First-principles data

a-In–Ga–Zn–O with cation ratio In:Ga:Zn = 3:1:1, O atom (bonded to 3 In; 2.62 Å from the defect) at interstitial H (charge -1; as H on metal; nearest metals In at 1.7 Å, In at 2.1 Å, In at 3.1 Å, In at 3.5 Å and Ga at 4.0 Å)
functional: HSE06 on r2SCAN geometries
remark: such values missed their lab check; a learned potential made the glass; usually not the lowest form at this charge; includes a lasting rearrangement of the glass
quadrupole coupling C_Q of ¹⁷O: 6.11 MHz